Simulation summary

NaNi(CO3)(SO4) in P21 by r²SCAN+U -> avg. spin mag. moment per Ni (own + induced) 1 μ_B